Simulation summary

| crystal | space group | case | theory | remark | result |
|---|---|---|---|---|---|
| Br3TlYb | Pm-3m | - | r²SCAN | doubtful | directionally averaged hole effective mass (harmonic mean) 1.448 mₑ |
| BaO5PbZr | C2/c | (100) biaxial strain, ε = -1% | GGA-PBEsol | - | directionally averaged hole effective mass (harmonic mean) 0.682 mₑ; E(ε) − E(0) 2.346 meV atom⁻¹; mean biaxial stress (tension positive) -1.982 GPa |
| Ga2SSe2 | R3m | - | vdW-DF-cx | doubtful: the cells may differ in a second way, such as a distortion that only some of them made, so their differences needn't come from the stated change | directionally averaged hole effective mass (harmonic mean) 0.700 mₑ; isotropic shear modulus μ (Hill approximation) 18.81 GPa; Young's modulus (Voigt–Reuss–Hill average) 49.21 GPa; c11 99.54 GPa; c12 45.00 GPa |
| In2O11Si4 | P-1 | - | rev-vdW-DF2 | doubtful | directionally averaged hole effective mass (harmonic mean) 6.206 mₑ |
| C10H6B2F4N4 | C2/m | at 2 GPa | HISS | doubtful | directionally averaged hole effective mass (harmonic mean) 3.083 mₑ |
| Mg2ZnHg3O6 | C2/m | - | GGA-PBEsol | - | directionally averaged hole effective mass (harmonic mean) 1.689 mₑ |
| C3H5N3O8 | Cmc21 | at 8 GPa | rVV10 | - | directionally averaged hole effective mass (harmonic mean) 3.802 mₑ |
| ordered Mg0.4Cd0.2Zn0.4O | I-4m2 | - | GGA-PBEsol | - | directionally averaged hole effective mass (harmonic mean) 0.819 mₑ; isotropic shear modulus μ (Hill approximation) 35.12 GPa; Young's modulus (Voigt–Reuss–Hill average) 96.44 GPa; c11 195.8 GPa; c12 71.42 GPa |